Q: What does r2SCAN give for interstitial H near the interface of SiO2 on 4H-SiC(1-100) (5.6 Å into the 4H-SiC from interface 2, bonded to 1 C at charge +1, bonded to 4 Si at charge -1) (remark: one site in one model; the same calculation in HSE06 missed its lab check)?
A: The Hubbard U of the defect level, U_eff, with q = 0 as the middle charge state is -1.15 eV.

Q: What does optB88-vdW//rev-vdW-DF2 give for the splitting of surface-bound CH₃OH into surface-bound CH₂OH and H on the ruthenium (0001) surface already carrying 1.9 cyclopentadienyl ligands per square nanometer (1.59 nm² cell) (remark: the same calculation in rev-vdW-DF2 missed its lab check on clean surfaces' barriers)?
A: The forward barrier E_a,fwd, referenced to the adsorbed reactant is 0.80 eV and the activation energy of the reverse reaction from the separately adsorbed products is 0.88 eV.

Q: What does a mean-field microkinetic model on RPBE//rev-vdW-DF2 (worse than guessing on published processes) give for thermal ALD of Cu on Cu(111) from [Cu(iPr-amd)]2, then HI, then H2 (doses: 10 Pa for 2 s then 100 Pa for 10 s then 100 Pa for 10 s, with 5 s purges, iPr-amd: N,N'-diisopropylacetamidinate) (remark: this model missed its lab check; the precursor already loosens a ligand as it lands; the model has no sink for the precursor's carbon, so any that stays limits growth; etching; that may be false, as this functional puts deposition too far uphill; etching may be this functional's error)?
A: The net growth per cycle (GPC) of Cu at 300 °C is -4.6 atoms/nm² and the net growth per cycle (GPC) of Cu at 400 °C is -260 atoms/nm².

Q: What does ωB97M-V//r2SCAN+rVV10 give for the ligand transfer Cl* + H(Me2amd) → Me2amd* + HCl (Me2amd = N,N'-dimethylacetamidinate), which hands Me2amd to a top Hf atom (originally bonded to 4 O and 3 Cl) on Cl-terminated m-HfO₂(1̄11) (9.2 Cl nm⁻²) (1.31 nm² cell) (remark: not checked against measurements; a far lower form of the product probably exists; a surface atom is also pulled from its site; includes the strain of a crowded layer; the product has a lower form)?
A: The reaction energy from the separated reactants to the separated products is 1.55 eV.

Task: estimate the HSE06 on r2SCAN+rVV10 geometries result for S-site-doped 2H-MoS₂ (P63/mmc) with an atomic ratio Si/(S + Si) of 2.08% (7.7×10²⁰ cm⁻³) (bulk layered crystal, periodic array of neutral dopants, at the undoped r2SCAN+rVV10 lattice, no spin-orbit coupling) (remark: not checked against measurements; the valence band edge is ill-defined).
Answer: doping-induced shift of the lowest sublevel of the split valence band edge -0.171 eV, Bloch spectral weight of the lowest level of the split VBM 66 %, shift of the second-lowest VBM sublevel (doped − undoped) 0.671 eV and spectral weight w of the second-lowest-lying state split from the VB edge 31 %

Task: estimate the RPBE on r2SCAN+rVV10 geometries result for Re adatom on a free-standing 1H-MoSe₂ monolayer containing a single top-layer Se vacancy (remark: the same calculation in r2SCAN+rVV10 missed its lab check).
Answer: binding energy at the most stable site, relative to the free atom (positive = bound) 3.81 eV and lowest-energy-site energy with respect to an adatom on the pristine monolayer -3.24 eV

Task: estimate the harmonic transition-state theory on RPBE//rev-vdW-DF2 result for W(C₂H₅)Cl₅* + H* → WCl₅* + C₂H₆* on W(110) (remark: only an estimate, as no saddle converged).
Answer: common logarithm of the rate constant of the forward reaction in s⁻¹ per site, at 200 °C and unit coverages 6.0, common logarithm of the rate constant of the forward reaction in s⁻¹ per site, at 300 °C and unit coverages 7.0, common logarithm of the rate constant of the forward reaction in s⁻¹ per site, at 400 °C and unit coverages 7.7 and log10 of the backward rate constant in site⁻¹ s⁻¹ at 300 °C and unit coverages -15.3

Task: estimate the ωB97X-D3(BJ) result for the reactant complex of the gas-phase reaction RuCp2 + Si(OH)(OSiH3)3 → RuCp(OH) + Si(OSiH3)3(cyclo[CHCHCHCHCH]) (singlet; second reactant: a molecular model of a lone silanol; surface modeled: silica).
Answer: Ru-C internuclear distance for the bond broken in going from reactants to products 2.16 angstrom, MBO of the Ru–C bond that breaks in the reaction 2.48, Si-O internuclear distance for the bond broken in going from reactants to products 1.63 angstrom, MBO of the Si–O bond that breaks in the reaction 1.31, Ru–O separation for the bond created by the reaction 3.58 angstrom and Mayer bond order of the new Ru–O bond made by the reaction 0.00

Q: What does r2SCAN+rVV10 give for a parallel bilayer of GaS with its upper layer shifted 5/12 of the cell's long diagonal from AbbA AbbA stacking (at +2% biaxial strain, sites lettered from the bottom, anions in capitals, AbbA BccB is at 1/3) (remark: not checked against measurements)?
A: The stacking energy relative to AbbA BccB is 8.47 meV per unit cell, the interlayer spacing d (between the facing atomic planes) is 3.234 angstrom and the dipole potential step (upper vacuum relative to lower vacuum) is -2.8 mV.

Q: What does PBE0-D3(BJ)//ωB97X-D3(BJ) give for the reactant complex of the gas-phase abstraction Al(CH3CH(CH3)O)(CH3)2 + H → Al(CH3CH(CH3)O)(CH2)(CH3) + H2 (doublet) (remark: not checked against measurements)?
A: The enthalpy change from the free reactants at 298 K is -31.7 kJ/mol.

Task: estimate the PBEsol at r2SCAN's lattice result for the vacancy–silicon complex (V_O–Si_Ge) in rutile GeO₂ (P4₂/mnm, no. 136) (charge +2, C2v symmetry, local vibrational mode: the only one, mainly a stretch of O-Si) (remark: its lab check passed, but had no case like this).
Answer: harmonic vibrational wavenumber 930 1/cm

Q: What does rev-vdW-DF2//r2SCAN+rVV10 give for the ligand transfer F* + TiBr4 → Br* + TiFBr3, which hands Br to a top Ga atom (originally bonded to 3 F and 2 O) on surface-fluorinated β-Ga₂O₃(010), 11.6 F nm⁻² (1.37 nm² cell) (remark: not checked against measurements; the surface is metastable, as it has a lower form)?
A: The energy of the most strongly bound state found relative to the separated reactants is -2.00 eV and the energy of the separated products relative to the most strongly bound state found is 1.24 eV.

Q: What does r2SCAN give for strontium replacing titanium in ordered PbZr₀.₅Ti₀.₅O₃ (R3m, no. 160) (remark: this charge state isn't settled)?
A: The d_min(Sr–O), q = +2 is 2.26 angstrom, the Sr displacement from the ideal lattice site, charge state +2 is 0.09 angstrom, the d_min(Sr–O), q = -2 is 2.27 angstrom and the Sr displacement from the ideal lattice site, charge state -2 is 0.09 angstrom.

Task: estimate the r2SCAN (VASP) result for antimony replacing aluminum at the intrinsic stacking fault on the (111) plane in AlN (F4̄3m, no. 216) (charge 0, relative to its site in the bulk) (remark: not checked against measurements).
Answer: site energy ΔE in a hexagonal (h) stacking environment, 0.3 Å from the centre of the planar defect towards the cation-terminated face 0.442 eV, segregation energy E_seg (negative if favourable) in locally hexagonal stacking, 2.2 Å from the fault centre on the anion-face side 0.158 eV, relative energy of the site with local cubic stacking 2.8 Å from the fault midplane on the cation-face side 0.153 eV, site energy at 4.7 Å from the fault center toward the anion face (cubic stacking) 0.018 eV and site energy at 12.3 Å from the fault center toward the anion face (cubic stacking) -0.002 eV

Task: estimate the r2SCAN+rVV10 result for (001) surface of hydroxylated monoclinic ZrO₂, 7.5 bridging OH groups per nm², following adsorption of 3.7 HF per nm² (1.07 nm² cell).
Answer: modification-induced vacuum level shift, measured against the potential deep inside the slab 0.30 eV

Task: estimate the r2SCAN+rVV10 result for a substrate-free Hf₀.₅Zr₀.₅O₂ film 6 cation layers thick, cut parallel to the (100) plane of the antipolar Pbca crystal (indexed on a 10.0 × 5.2 × 5.1 Å cell, Hf and Zr in alternate planes, with 1 HF taken up on each face per 27 Å² cell) (remark: not checked against measurements).
Answer: mean d(M–OH) for surface OH bonded to 2 cations 2.11 angstrom and average q_Bader of surface OH bound to 2 cations -0.65 e

Q: What does PBEsol ΔSCF on r2SCAN+rVV10 geometries give for a surface Al atom (bonded to 3 F, and to Cl of the adsorbate; 0.4 Å above the adsorbate-free surface's top heavy atom) beside reacted HfCl4 (split into Cl3Hf (on F) and Cl (on Al)) on fluorinated α-Al₂O₃(11̄02) surface with terminal and bridging F densities of 8.2 and 8.2 per nm² (coverage 0.82 per nm²) (remark: its lab check passed, but had no case like this; the surface is metastable, as it has a lower form; other products may be lower)?
A: The ΔE_B(Al 2p3/2) relative to the substrate line is 0.58 eV.

Q: What does HSE06 on r2SCAN geometries give for an O atom (bonded to 2 In and 2 Zn; 1.93 Å from the defect) at interstitial H (charge +1; as a hydroxyl; nearest metals Zn at 2.3 Å, Zn at 2.5 Å, In at 2.7 Å, In at 2.7 Å and In at 2.7 Å) in In-Zn-O in the amorphous phase (In:Zn at. ratio 1:2) (remark: such values missed their lab check; a learned potential made the glass)?
A: The ¹⁷O quadrupole coupling constant (C_Q) is 2.16 MHz.

Q: What does HSE06 give for nitrogen replacing oxygen in zircon-type HfSiO₄ (net spin 1 μB at charge +2 and 0 μB at charge +1, in a metastable form at charge +1) (remark: one charge is never the lowest (negative U); the same atoms are lower as another defect)?
A: The (2+/+) level relative to the valence band maximum is 1.44 eV and the (2+/+) level's depth below the conduction band minimum is 5.80 eV.

Q: What does optB86b-vdW on r2SCAN geometries give for gallium diffusion via vacancies in TiN (Fm3̄m, no. 225) (on N's site, paired with a vacancy of N) (remark: the same calculation in r2SCAN missed its lab check)?
A: The extrinsic diffusion activation energy (fixed vacancy concentration) is 2.83 eV.

Task: estimate the transition-state theory on RPBE with PBEsol's prefactor result for one adsorbed iron atom at a step with a triangular microfacet (B type) on the (111) surface of palladium (remark: the same calculation in r2SCAN+rVV10 missed its lab check on barriers; the adatom is metastable, as it's lower once it enters or rearranges the surface; the slab's magnetism may be an artefact).
Answer: per-path rate constant for interlayer hopping down the step at 25 °C 3.6 s⁻¹, per-path rate constant for interlayer hopping down the step at 100 °C 910 s⁻¹, per-path rate constant for interlayer hopping down the step at 250 °C 490000 s⁻¹ and per-path rate constant for interlayer hopping down the step at 400 °C 1.6e+07 s⁻¹

Q: What does PBEsol give for the band of the antisymmetric Si-C stretch of C bonded to four Si (mixed with the rock of SiH2 bonded to C and Cl; the higher in wavenumber of 2 such; one mode per cell) at the reacting site after the step SiH2Cl2(g) → SiH2Cl* + Cl* (at the two atoms of one dimer (bare Si and bare C)) on (001) face of silicon (2×1 structure, rest of the surface covered with H) (2.4 nm² cell) (remark: the product may have lower forms)?
A: The average interatomic distance in the bonds that stretch is 1.982 angstrom.

Task: estimate the PBEsol result for the step edge parallel to [12̄10] (vicinal tilt toward (101̄0)) between (101̄1) terraces of Co (P6₃/mmc, no. 194) (unreconstructed, terrace ending in a close pair of planes, one layer high, from the vicinal (20-21) surface with terraces 8.0 Å wide, lowest-energy edge termination in PBEsol, whose least coordinated atom is Co with 8 neighbours, for the Co atom with 9 neighbours within 2.92 Å).
Answer: displacement Δz from the ideal bulk site along the outward normal of the vicinal surface 0.01 angstrom, mean bond strain with respect to the bulk crystal -0.3 %, occupied d-band center relative to the Fermi level -2.06 eV and local magnetic moment 1.74 Bohr magnetons

Task: estimate the r2SCAN on r2SCAN+rVV10 geometries result for an La_Hf–V_O pair at the 180° domain wall lying in the (100) plane of the polar o-phase (Pca2₁) of HfO₂ (with the tetragonal pattern reversed and the polar layers in register, charge +1, defect at (0, 0, 0) and (-0.25, -0.25, 0.25) of the non-polar parent's cell, 3-fold O site, one defect per 51 Å² of wall, wall moving with oxygen crossing the cation plane) (remark: not checked against measurements).
Answer: energy barrier for moving the defect-free domain wall over the same wall area 0.090 eV

Task: estimate the transition-state theory on r2SCAN+rVV10 with PBEsol's prefactor result for a single Fe adatom at a close-packed step on the Rh(100) surface (remark: this method missed its lab check on barriers; the program warned about an electronic state; the slab's magnetism may be an artefact).
Answer: Γ_edge per path for hops along the step foot at 25 °C 37 s⁻¹, Γ_edge per path for hops along the step foot at 100 °C 6700 s⁻¹, Γ_edge per path for hops along the step foot at 250 °C 2.5e+06 s⁻¹ and Γ_edge per path for hops along the step foot at 400 °C 6.7e+07 s⁻¹

Task: estimate the HSE06 ΔSCF result for an In atom (bonded to 4 O at 2.02 to 2.11 Å; 2.4 Å from the defect's centre; 3.8 Å into the amorphous InGaZn4O7 from the interface) at an O vacancy (charge +2; 5.5 Å into the amorphous InGaZn4O7 from the interface) in a stack of amorphous HfO2 on amorphous InGaZn4O7 (remark: atoms' shifts narrowly missed their lab check; one small model of the interface; includes a wider rearrangement of the stack).
Answer: In 3d core-level shift relative to the same atom in the defect-free structure 0.60 eV

Task: estimate the LDA on rescaled PBEsol geometries result for the (4 0 1) surface of Pt (Fm3̄m, no. 225) (unreconstructed, vicinal to (100)) (remark: not checked against measurements).
Answer: workfunction 5.87 eV
In experiments on Pt (Fm-3m), the work function is 5.7 eV.

Task: estimate the r2SCAN result for an O atom (bonded to 1 Ga and 2 Zn; 3.61 Å from the defect) at an O vacancy (charge +2; the missing O was bonded to 1 Ga and 3 Zn; nearest metals Ga at 2.2 Å, Zn at 2.7 Å, Zn at 2.8 Å, Zn at 2.8 Å and Zn at 3.1 Å) in Ga-Zn-O in the amorphous phase (Ga:Zn at. ratio 1:1) (remark: such values missed their lab check; a learned potential made the glass; includes a lasting rearrangement of the glass; the sign means little, as η is near 1).
Answer: ¹⁷O quadrupole coupling constant (C_Q) -4.83 MHz and quadrupole asymmetry parameter η 0.94

Q: What does RPBE give for Zn substituting for Ru at the Σ3 (111)[1-10] symmetric tilt grain boundary in CsCl-type RuAl (one solute atom per 0.62 nm²) (remark: not checked against measurements)?
A: The solute segregation energy to the energetically preferred site from a substitutional site in bulk RuAl (negative if bound) is -0.12 eV.

Task: estimate the RPBE result for a dangling bond on a Ge atom back-bonded to two Ge and one Si, near the interface between SiO₂ and unstrained Si₀.₂₅Ge₀.₇₅(001) (0.5 Å into the Si0.25Ge0.75 from interface 2, total charge 0, reaction: Ge• + HCl → Ge-Cl + H) (remark: one path at one site in one model; not checked against measurements).
Answer: reaction energy at infinite separation of reactants and products 1.76 eV

Q: What does r2SCAN+rVV10 give for the band of the rock of CH3 bonded to Si (the highest in wavenumber of 3 such; 3 modes per cell) at the reacting site before the step O-SiMe3* + HfCl4 → O-HfCl3* + SiMe3Cl (earlier: SiMe3(NMe2) binds at O-H and loses NMe2 as HNMe2) on α-cristobalite SiO₂(101) surface with 4.9 single silanol groups per nm² (1.6 nm² cell) (remark: such values missed their lab check in r2SCAN+rVV10)?
A: The intensity-weighted mean harmonic frequency is 856 1/cm and the harmonic wavenumber after deuteration (H → D) is 753 1/cm.

Q: What does r2SCAN give for a Ga atom (bonded to 5 O; 2.59 Å from the defect) at interstitial H (charge -1; as a hydroxyl; nearest metals Ga at 2.5 Å, Ga at 2.6 Å, Ga at 2.6 Å, In at 2.8 Å and In at 2.8 Å) in amorphous In-Ga-Zn oxide (In:Ga:Zn = 3:2:1) (remark: not checked against measurements; a learned potential made the glass; it may ionize in a larger cell; metals trap two of the electrons, and in HSE06 such forms are almost never as stable as charge +1; includes a lasting rearrangement of the glass; without the cell's charged background, about 0.2 eV higher per unit of positive charge; with the core hole its sign may differ)?
A: The initial-state Ga 1s binding energy relative to the average for gallium in the defect-free film is 0.20 eV and the initial-state contribution to the Ga 1s binding energy shift, referenced to the same atom with no defect present is 0.24 eV.